Computed values

aqueous-phase hydrolysis of the Ta-O linkage by water in the TaO(OH)2-OTaO(OH)2 cluster representing Ta2O5, microsolvated with 1 extra H2O, in neat H2O, hydrolysis mechanism by LC-ωPBE-D3(BJ)/SMD//B3LYP-D4 (remark: this method missed its lab check; rough, as its top isn't a saddle; the metal has fewer neighbors than in many solids, so may react far more easily than its film; the metal may hold too few waters; ωB97M-V's barriers on metals are below measured ones; forms with a further bridge, which can be much lower, were left out) → Δ‡G at 25 °C (greatest increase from the reactants or any preceding local minimum) 58.0 kJ/mol, log10 of the pseudo-first-order Eyring rate constant per bond in s⁻¹ at 25 °C in pure water 2.6
aqueous-phase hydrolysis of the Y-O linkage by water in the Y(OH)2(H2O)-OY(OH)2(H2O) cluster representing Y2O3, microsolvated by 3 additional waters, hydrolysis in pure water by r²SCAN-D4/SMD//B3LYP-D4 (remark: this method missed its lab check; the metal has fewer neighbors than in many solids, so may react far more easily than its film; the metal may hold too few waters; ωB97M-V's barriers on metals are below measured ones; forms with a further bridge, which can be much lower, were left out) → Δ‡G at 25 °C (greatest increase from the reactants or any preceding local minimum) 30.2 kJ/mol, log10 of the pseudo-first-order Eyring rate constant per bond in s⁻¹ at 25 °C in pure water 7.5
the aqueous cleavage of the Si-Ge bond of SiH2(GeH3)-GeH3 (a cluster model of SiGe) by F⁻, 2 further explicit waters, etchant at 1 mol/L, associative path by ωB97M-V/SMD//B3LYP-D4 (remark: this method missed its lab check; ωB97M-V's barriers for Ge and SiGe are far above those from measured etch rates) → Δ‡G at 25 °C (greatest increase from the reactants or any preceding local minimum) 63.2 kJ/mol, log10 k (Eyring, per bond, k in s⁻¹, 25 °C, 1 M etchant) 1.7, per-bond log_10(k_TST/L mol⁻¹ s⁻¹) at 25 °C in the dilute limit 1.7
NH3-assisted oxidation by H2O2 in water of the Si-Ge bond in a SiH(OH)2-GeH3 cluster representing SiGe, 3 extra explicit H2O, preassociated etchant at 1 mol/L, multistep oxidation by LC-ωPBE-D3(BJ)/SMD//B3LYP-D4 (remark: this method missed its lab check; ωB97M-V's barriers for Ge and SiGe are far above those from measured etch rates) → Δ‡G at 25 °C (greatest increase from the reactants or any preceding local minimum) 75.0 kJ/mol, log10 of the reaction rate per bond in 1/s from the Eyring equation at 25 °C with the preassociated etchant complex at 1 M -0.3
the aqueous oxidation of the Si-Si bond of Si(OH)3-Si(SiH3)3 (a cluster model of silicon) by H2O2, 3 further explicit waters, etchant at 1 mol/L, an alternative to the lowest path found, multistep oxidation by r²SCAN-D4/SMD//B3LYP-D4 (remark: this method missed its lab check) → Δ‡G at 25 °C (greatest increase from the reactants or any preceding local minimum) 66.4 kJ/mol
the aqueous cleavage of the Si-O bond of Si(NH2)(OH)2-OSiH3 (a cluster model of silicon oxynitride) by HF with H3PO4, 3 further explicit waters, etchant at 1 mol/L, its parts already together, an alternative to the lowest path found, associative path by PBE0-D3(BJ)/SMD//B3LYP-D4 (remark: this method missed its lab check) → Δ‡G at 25 °C (greatest increase from the reactants or any preceding local minimum) 55.0 kJ/mol
aqueous cleavage of the Si-O bond of Si(OSiH3)2(SiH3)-OSiH3 (a cluster model of silicon's native oxide) by H3PO4, associative pathway, 3 additional explicit waters, etchant concentration 1 mol/L by ωB97M-V/C-PCM//B3LYP-D4 (remark: this method missed its lab check) → Δ‡G at 25 °C (greatest increase from the reactants or any preceding local minimum) 84.4 kJ/mol, log10 k (Eyring, per bond, k in s⁻¹, 25 °C, 1 M etchant) -2.0
aqueous-phase hydrolysis of the Si-O linkage by water in the SiF3-OSi(OH)3 cluster representing SiO2, model with 4 extra explicit waters, reacting associatively in pure water by ωB97M-V/C-PCM//B3LYP-D4 (remark: this method missed its lab check) → Δ‡G at 25 °C (greatest increase from the reactants or any preceding local minimum) 40.8 kJ/mol, log10 of the pseudo-first-order Eyring rate constant per bond in s⁻¹ at 25 °C in pure water 5.6
the aqueous cleavage of the Ge-O bond of Ge(GeH3)(OH)2-OGeH3 (a cluster model of germanium's native oxide) by HF2⁻, 3 further explicit waters, etchant at 1 mol/L, associative path by ωB97M-V/C-PCM//B3LYP-D4 (remark: this method missed its lab check) → Δ‡G at 25 °C (greatest increase from the reactants or any preceding local minimum) 41.9 kJ/mol, log10 k (Eyring, per bond, k in s⁻¹, 25 °C, 1 M etchant) 5.5
NH3-assisted oxidation by H2O2 in water of the Ge-Si bond in a GeH3-SiH3 cluster representing SiGe, 3 extra explicit H2O, preassociated etchant at 1 mol/L, multistep oxidation by PBE0-D3(BJ)/SMD//B3LYP-D4 (remark: this method missed its lab check; ωB97M-V's barriers for Ge and SiGe are far above those from measured etch rates) → Δ‡G at 25 °C (greatest increase from the reactants or any preceding local minimum) 73.8 kJ/mol, log10 of the reaction rate per bond in 1/s from the Eyring equation at 25 °C with the preassociated etchant complex at 1 M -0.1
silicon nitride wet-etch step in which H2O cleaves the Si-N bond of the model cluster Si(NH2)3-NH2 in aqueous solution, 1 further explicit water, in pure water, associative path by r²SCAN-D4/SMD//B3LYP-D4 (remark: this method missed its lab check; ωB97M-V's Si-N barriers are far below those from measured etch rates) → Δ‡G at 25 °C (greatest increase from the reactants or any preceding local minimum) 75.8 kJ/mol, log10 of the pseudo-first-order Eyring rate constant per bond in s⁻¹ at 25 °C in pure water -0.5
H2SO4-facilitated splitting of the Si–N linkage of Si(NHSiH3)2F-NHSiH3 (a molecular model of silicon nitride) by water in aqueous media, reactants plus 3 explicit H2O, preformed etchant complex conc. 1 M, associative mechanism, alt. to lowest path found by LC-ωPBE-D3(BJ)/SMD//B3LYP-D4 (remark: this method missed its lab check; rough, as a constrained structure stands in for a saddle; ωB97M-V's Si-N barriers are far below those from measured etch rates) → Δ‡G at 25 °C (greatest increase from the reactants or any preceding local minimum) 40.8 kJ/mol
H2PO4⁻-assisted hydrolysis of the Si–N bond in Si(NHSiH3)3-NH2 (a silicon nitride cluster model) in aqueous solution, 1 M etchant, 3 more waters treated explicitly, associative channel, distinct from the lowest-lying path found by ωB97M-V/SMD//B3LYP-D4 (remark: this method missed its lab check; ωB97M-V's Si-N barriers are far below those from measured etch rates) → Δ‡G at 25 °C (greatest increase from the reactants or any preceding local minimum) 54.8 kJ/mol
HOAc-aided hydrolytic cleavage of Si-O in SiF3-OSi(OH)3 in water, SiF3-OSi(OH)3 being a cluster model of SiO2, 1 M etchant, 3 more waters treated explicitly, associative channel, distinct from the lowest-lying path found by LC-ωPBE-D3(BJ)/SMD//B3LYP-D4 (remark: this method missed its lab check) → Δ‡G at 25 °C (greatest increase from the reactants or any preceding local minimum) 34.0 kJ/mol
H3PO4-mediated hydrolytic rupture of the Si-H bond in Si(OSiH3)(SiH3)2-H (aq), a cluster model of the native oxide on Si, 1 M etchant, 3 more waters treated explicitly, associative channel, distinct from the lowest-lying path found by r²SCAN-D4/SMD//B3LYP-D4 (remark: this method missed its lab check) → Δ‡G at 25 °C (greatest increase from the reactants or any preceding local minimum) 86.1 kJ/mol
wet-etch step in which HF in water breaks the Al-As bond of the AlAs cluster model AlCl2(H2O)-AsH2, extra explicit H2O: 3, etchant: 1 mol/L, pathway: direct, no adduct by LC-ωPBE-D3(BJ)/SMD//B3LYP-D4 (remark: this method missed its lab check; the metal has fewer neighbors than in many solids, so may react far more easily than its film; the metal may hold too few waters; ωB97M-V's barriers on metals are below measured ones) → Δ‡G at 25 °C (greatest increase from the reactants or any preceding local minimum) 64.5 kJ/mol, log10 k (Eyring, per bond, k in s⁻¹, 25 °C, 1 M etchant) 1.5